Computed values

A neutral O vacancy (site 3 of 4) in TaNbP2O10 (P4mm) (28-atom cell, from the pure elements) was studied in GGA-PBE, where its formation energy equals 6.7 eV.
Within MACE-MPA-0+D3(BJ) (machine-learned potential), a neutral O vacancy (site 3 of 3) in In2O3 (R3m) (35-atom cell, O-rich) is found to have a formation energy of 3.3 eV.
A neutral W vacancy (next to 3 S and 3 Se) in W2S3Se (P3m1) (24-atom cell, from the pure elements) was studied in TPSS (remark: doubtful: it includes the strain energy of another functional's geometry), where its formation energy equals 5.3 eV.
Within rSCAN, neutral Sn$_{Ge}$ (site 1 of 2) in SnGe$_3$O$_8$ (Cmmm, No. 65) (24-atom supercell, referenced to the pure elements) (remark: doubtful: it includes the strain energy of another functional's geometry) is found to have a formation energy of 0.0 eV.
Within SevenNet-l3i5 (machine-learned potential), neutral V$_{Ge}$ in HfGeO$_4$ (Cmmm, No. 65) (48-atom supercell, referenced to the pure elements) is found to have a formation energy of 9.4 eV.
Within MACE-MPA-0 (machine-learned potential), neutral V$_{Ag}$ (site 3 of 3) in CuAg$_7$O$_4$ (R$\bar{3}$m, No. 166) (24-atom supercell, referenced to the pure elements) is found to have a formation energy of 0.3 eV.
Neutral V$_{Ge}$ (site 2 of 8) in SiGe$_2$ (P3m1, No. 156) (Ge-rich environment, 36 atoms per supercell) was studied in LDA (remark: doubtful: it includes the strain energy of another functional's geometry), where its formation energy equals 3.6 eV.
Within rev-vdW-DF2, a neutral Te vacancy (next to 3 Nb) in NbWTe4 (P-6m2, No. 187) (pure-element reservoirs, 24-atom supercell) is found to have a formation energy of 2.1 eV.
A neutral Cu interstitial in In4Sb3As (P-43m) (32-atom cell, from the pure elements) was studied in PET-OMAD-S (machine-learned potential), where its formation energy equals 0.9 eV.
Within LDA, a neutral Cd vacancy (site 2 of 2) in Cd2ZnS3 (Cmc21) (24-atom cell, from the pure elements) (remark: doubtful: it includes the strain energy of another functional's geometry) is found to have a formation energy of 4.4 eV.
Neutral H$_{i}$ in WRe$_2$ (P$\bar{3}$m1, No. 164) (W-rich environment, 24 atoms per supercell) was studied in GGA-PBEsol, where its formation energy equals 0.0 eV.
Neutral H$_{i}$ in Ga$_2$CS (R3m, No. 160) (28-atom supercell, referenced to the pure elements) was studied in r²SCAN (remark: doubtful: it includes the strain energy of another functional's geometry), where its formation energy equals 0.9 eV.
Neutral V$_{Ge}$ (next to 2 S and 2 Te) in Ge$_4$STe$_3$ (Pm, No. 6) (32-atom supercell, referenced to the pure elements) was studied in AM05 (remark: doubtful: it includes the strain energy of another functional's geometry), where its formation energy equals -0.1 eV.
A neutral Zn interstitial in Cd2Zn3S5 (Cm) (30-atom cell, from the pure elements) was studied in PET-MAD-S 1.6 (machine-learned potential), where its formation energy equals 2.5 eV.
Neutral Sb$_{i}$ in GaAl$_4$Sb$_5$ (Cm, No. 8) (30-atom supercell, referenced to the pure elements) was studied in r²SCAN (remark: doubtful: it includes the strain energy of another functional's geometry), where its formation energy equals 3.3 eV.
Neutral V$_{Zn}$ (site 3 of 4) in MgCdZn$_4$O$_6$ (Cm, No. 8) (36-atom supercell, referenced to the pure elements) was studied in r²SCAN (remark: doubtful: it includes the strain energy of another functional's geometry), where its formation energy equals 6.1 eV.
A neutral C interstitial in AuTl2 (I4/mcm) (24-atom cell, Tl-rich) was studied in r²SCAN, where its formation energy equals 3.6 eV.
A neutral Se vacancy in MoSSe (P-3m1) (24-atom cell, from the pure elements) was studied in SCAN (remark: doubtful: it includes the strain energy of another functional's geometry), where its formation energy equals 2.7 eV.
A neutral Nb interstitial in ScPb2NbO6 (Amm2) (30-atom cell, from the pure elements) was studied in r²SCAN (remark: doubtful: it includes the strain energy of another functional's geometry), where its formation energy equals 4.3 eV.
Within r²SCAN, neutral Si$_{C}$ in Ge$_2$SiC (P$\bar{4}$m2, No. 115) (32-atom supercell, referenced to the pure elements) is found to have a formation energy of -1.6 eV.
A neutral Si vacancy (site 1 of 3) in Ru2Co3Si5 (P4/mmm) (40-atom cell, from the pure elements) was studied in GGA-PBEsol, where its formation energy equals 0.9 eV.
Within GGA-PBEsol, neutral Zn$_{As}$ (next to 3 Cd and 1 Zn) in SrCdZnAs$_2$ (P3m1, No. 156) (45-atom supercell, referenced to the pure elements) (remark: doubtful) is found to have a formation energy of 2.3 eV.
Within PBE+D3(BJ), neutral V$_{W}$ (site 2 of 3) in TaW$_3$S$_7$Se (P3m1, No. 156) (36-atom supercell, referenced to the pure elements) is found to have a formation energy of 5.9 eV.
Within AM05, a neutral Li interstitial in AlBP2 (R3m) (28-atom cell, from the pure elements) (remark: doubtful: it includes the strain energy of another functional's geometry) is found to have a formation energy of 0.4 eV.
Within LDA, neutral B$_{i}$ in NaGa$_4$ (I4/mmm, No. 139) (Ga-rich environment, 25 atoms per supercell) (remark: doubtful: it includes the strain energy of another functional's geometry) is found to have a formation energy of 2.5 eV.
Within PET-OMat-S (machine-learned potential), neutral Hf$_{Zr}$ in ZrHfN$_2$ (P4/mmm, No. 123) (32-atom supercell, referenced to the pure elements) is found to have a formation energy of 0.0 eV.
Within GGA-PBEsol, neutral Ga$_{i}$ in In$_2$GaN$_3$ (Pm, No. 6) (24-atom supercell, referenced to the pure elements) is found to have a formation energy of 5.3 eV.
Neutral V$_{O}$ (next to 2 Zr) in ZrNbO$_4$ (P$\bar{4}$m2, No. 115) (24-atom supercell, referenced to the pure elements) was studied in MACE-MPA-0 (machine-learned potential), where its formation energy equals 5.3 eV.
Within PET-MAD-S 1.6 (machine-learned potential), neutral Sn$_{i}$ in Ge$_7$Sn (P3m1, No. 156) (Ge-rich environment, 32 atoms per supercell) is found to have a formation energy of 3.3 eV.
Within MACE-MPA-0 (machine-learned potential), a neutral Cl interstitial in Ca3AsCl3 (Pm-3m) (28-atom cell, from the pure elements) is found to have a formation energy of -1.6 eV.
Within GGA-PBEsol, a neutral H interstitial in bcc Fe (Im-3m) (32-atom cell, from the pure elements) is found to have a formation energy of 0.2 eV.
Neutral Se$_{S}$ in Zn$_5$S$_4$Se (I$\bar{4}$, No. 82) (30-atom supercell, referenced to the pure elements) was studied in PET-OMat-S+D3(BJ) (machine-learned potential), where its formation energy equals 0.5 eV.